{"compound": "LaSbO4(001) slab", "space_group": "C2/c, monoclinic", "system": "8.2 Å film", "method": "HSE06", "ionization potential [eV]": 6.8}
{"compound": "Al3InPAs3(11-20) slab", "space_group": "R3m, rhombohedral", "system": "10.1 Å film", "method": "LDA", "ionization potential [eV]": 5.5}